Simulation summary

Calculations on Th2As3S (space group P4mm) with r2SCAN meta-GGA yield a magnetization M of 0.00 Bohr magnetons per atom.
Calculations on TaS (space group P63/mmc) with r2SCAN meta-GGA yield a magnetization M of 0.00 Bohr magnetons per atom.
With r2SCAN+rVV10, we obtain for ZrI2 (space group R3m) a magnetization M of 0.00 Bohr magnetons per atom.
With HSE06 hybrid DFT, we obtain for NaSbTe2 (space group Fdd2) a magnetization M of 0.00 Bohr magnetons per atom.
Calculations on Rh3H8 (space group I4/mmm) with r2SCAN meta-GGA yield a magnetization M of 0.00 Bohr magnetons per atom.
Calculations on KSnAsTe (space group Pca21) with r2SCAN meta-GGA yield a magnetization M of 0.00 Bohr magnetons per atom.
With r2SCAN meta-GGA, we obtain for SrAuAl (space group Imm2) a magnetization M of 0.00 Bohr magnetons per atom.
With r2SCAN+D4, we obtain for Pt2Se5Br4 (space group P2/m) a magnetization M of 0.00 Bohr magnetons per atom.
Calculations on Ti3NbCN3 (space group R3m) with r2SCAN meta-GGA yield a magnetization M of 0.00 Bohr magnetons per atom.
With r2SCAN+D4, we obtain for Ti(SCN)2Cl2 (space group P-1) a magnetization M of 0.00 Bohr magnetons per atom.
With r2SCAN meta-GGA, we obtain for NaHSe (space group P21/m) a magnetization M of 0.00 Bohr magnetons per atom.
With r2SCAN meta-GGA, we obtain for Sr2Ca2Hg (space group I4/mmm) a magnetization M of 0.00 Bohr magnetons per atom.